{"compound": "Be2BaNa2F8", "space_group": "R-3m", "method": "HSE", "remark": "doubtful", "directional harmonic mean hole mass ⟨1/mh*⟩⁻¹ [m0]": 7.963}
{"compound": "BaGe3Te4", "space_group": "Pm", "method": "GGA-PBEsol", "directional harmonic mean hole mass ⟨1/mh*⟩⁻¹ [m0]": 0.138}
{"compound": "C4H6O2", "space_group": "Fdd2", "system": "at 2 GPa", "method": "HSE06+D3", "remark": "doubtful", "directional harmonic mean hole mass ⟨1/mh*⟩⁻¹ [m0]": 4.011}
{"compound": "WLa2O6", "space_group": "Pmn2_1", "system": "-1.5% biaxial strain in the (001) plane", "method": "rev-vdW-DF2", "remark": "doubtful", "directional harmonic mean hole mass ⟨1/mh*⟩⁻¹ [m0]": 2.420}
{"compound": "Rb2PdBrCl2I", "space_group": "Amm2", "method": "GGA-PBEsol", "remark": "doubtful", "directional harmonic mean hole mass ⟨1/mh*⟩⁻¹ [m0]": 1.837}
{"compound": "Pd2Mg2TeSeO12", "space_group": "C2", "method": "GGA-PBEsol", "directional harmonic mean hole mass ⟨1/mh*⟩⁻¹ [m0]": 2.522, "G_Hill [GPa]": 66.56, "Hill-averaged Young's modulus [GPa]": 169.9, "ν_VRH": 0.276, "polycrystalline P-wave velocity [km/s]": 6.210}
{"compound": "Al2TeSe4", "space_group": "C2/m", "method": "r2SCAN+D3(BJ)", "directional harmonic mean hole mass ⟨1/mh*⟩⁻¹ [m0]": 0.682}
{"compound": "Ga2TeSe4", "space_group": "I4/m", "system": "+1% uniaxial strain along [001]", "method": "SCAN+rVV10", "directional harmonic mean hole mass ⟨1/mh*⟩⁻¹ [m0]": 0.985, "total energy per atom referenced to zero strain [meV per atom]": 0.733, "applied uniaxial stress (σ > 0 for tension) [GPa]": 0.834}
{"compound": "YK2AsO4", "space_group": "P2/m", "method": "GGA-PBEsol", "directional harmonic mean hole mass ⟨1/mh*⟩⁻¹ [m0]": 0.861, "median optical excitation energy [eV]": 6.119}
{"compound": "CdSbTe2Cl", "space_group": "C2/m", "method": "r2SCAN+D3(BJ)-ATM", "directional harmonic mean hole mass ⟨1/mh*⟩⁻¹ [m0]": 0.618}
{"compound": "Zn3Mg3Se5Te", "space_group": "P3m1", "method": "r²SCAN", "directional harmonic mean hole mass ⟨1/mh*⟩⁻¹ [m0]": 0.348, "median optical excitation energy [eV]": 6.012}
{"compound": "AlRb3F6", "space_group": "I4/mmm", "system": "on the lattice of Cs3AlF6", "method": "vdW-DF-cx", "remark": "doubtful", "directional harmonic mean hole mass ⟨1/mh*⟩⁻¹ [m0]": 7.001}